Within r²SCAN+rVV10, one NO molecule in amorphous SiO2 (at one cell's lowest site, centred 2.96 Å from the nearest atom of the undisturbed glass, closest contact N to O 2.77 Å, at rest) (remark: a learned potential made the glass; the search can miss sites where the gas takes an electron or reacts) is found to have a net Bader charge on the molecule of -0.02 e, a spin moment on the molecule normalized to the free-molecule value of 0.99, an internuclear distance of the molecule's bond of 1.165 Å, a maximum displacement magnitude among the glass matrix atoms of 0.04 Å and a strain energy stored in the glass of 0.00 eV.